[DFT (r2SCAN)] tetragonal yttrium carbide (Y₃C₅) in P4/mmm, No. 123: ε2 at 3 eV excluding the intraband (Drude) term = 4.0, ε2 at 5 eV excluding the intraband (Drude) term = 6.0
[DFT (r2SCAN)] Ca2AgAtO6 in R3: principal component of the electric field gradient at the silver site = 1.85 ×10²¹ V/m², asymmetry parameter of the electric field gradient at Ag = 0.00, principal component of the electric field gradient at the astatine site = 1.53 ×10²¹ V/m², asymmetry parameter of the electric field gradient at At = 0.00
[r2SCAN+rVV10] monoclinic thallium promethium dysprosium selenide (Tl₃PmDy₂Se₆) in C2/m, No. 12: m*_DOS (electrons) = 3.1 m_e, conduction band effective density of states Nc at 300 K = 1.4e+20 cm⁻³, E_CB2 − E_CB1 = 0.06 eV, effective mass of holes = 0.28 m_e, density of states effective mass of holes = 0.30 m_e, VB effective density of states at 300 K = 4.1e+18 cm⁻³
[DFT (r2SCAN)] monoclinic lanthanum copper germanide (La₃Cu₄Ge₂) in C2/m, No. 12: ε2 at 3 eV excluding the intraband (Drude) term = 11, ε2 at 5 eV excluding the intraband (Drude) term = 8.2
[DFT (r2SCAN)] monoclinic Ba₈SrAu₄ intermetallic in C2/m, No. 12: μ0M = 0.009 T, spin polarization at the Fermi level = 8 %
[DFT (r2SCAN)] orthorhombic lutetium iridium silicide (LuIrSi) in Pnma, No. 62: N(EF) = 0.28 per eV per atom
[r2SCAN+U] MgMn2V2O8 in Amm2: formation energy = -2.39 eV/atom
[r2SCAN+rVV10] rhombohedral potassium thallium bismuth bromide (KTl₂BiBr₆) in R3, No. 146: calculated min. direct gap (incl. SOC) = 2.62 eV
[DFT (r2SCAN)] Mg5Ga6 in Cmmm: average partial charge on magnesium by Bader partitioning = 1.53 e, average partial charge on gallium by Bader partitioning = -1.28 e
[DFT (r2SCAN)] CaLaCu4 in Immm: ρλ along the worst axis = 17.4 ×10⁻¹⁶ Ω m²
[DFT (r2SCAN)] tetragonal barium magnesium silicide (BaMgSi) in P4/nmm, No. 129: mean Ba Bader volume = 31.1 Å³, mean Mg Bader volume = 7.5 Å³, mean Si Bader volume = 46.5 Å³
[r2SCAN+U+rVV10 shifted to the HSE06 gap] MnIn3Cl5 in I4/mcm: RI at 589 nm (polarization ⊥ c) = 2.45, c-axis refractive index at 589 nm = 2.24